Q: What does r2SCAN+rVV10 give for the reaction O-SiH3* + H2O → O-SiH2(OH)* + H2 (co-reactant's ligand exchange; following O-H* + SiH3(NiPr2) → O-SiH3* + HNiPr2; the grafted Si is bonded to one O of the surface) on non-crystalline SiO2 with 4.1 surface OH per nm² (1.45 nm² surface cell) (remark: one patch of a glass that a learned potential made)?
A: The Bader charge of the reacting Si atom at the transition state is 3.02 e.